otherwise uncovered (110) surface of GaAs, reaction CH3* → CH2* + H* (decomposition of an adsorbed fragment; the group's H moves to a surface Ga atom that is two bonds from its site, and its C atom bonds to a surface As atom that is bonded to its site) at two bonded surface atoms (Ga-CH3 and As-H), periodic surface cell, 1.35 nm²
functional: r2SCAN+rVV10
new H-Ga bond length in the product: 1.56 Å
new C-As bond length in the product: 1.98 Å